DFT results

[HSEsol] LaYAgZn (P4mm), neutral interstitial silver (Ag_i), cell size N_atoms = 32: DOS within ~0.4 eV of EF = 0.675 states/eV per atom